Calculated properties

At the PBEsol+D3(BJ) level, monoclinic In₂Ga₄SeS₅ in #8 (under +1.8% shear between [010] and [100]) shows a harmonic average of the effective mass of holes over crystal directions of 0.321 m_e.
At the RPA@PBEsol level, cubic PtCo₃Al₄ in #229 (remark: doubtful: it includes the strain energy of another functional's geometry) shows an enthalpy of formation of -0.58 eV atom⁻¹.